regular In-O bond near the a-Al2O3/a-InGaZnO4 interface (2.0 Å into the amorphous InGaZnO4 from interface 1, total charge 0, reaction: In-O + NH3 → In-NH2 + H-O) was studied in HSE06 (remark: one path at one site in one model; the bonds that change differ from those named; an end point may not be fully relaxed; more than one step, with one saddle converged; not checked against measurements), where its energy of the transition state with respect to the neutral site plus free NH3 equals 1.24 eV.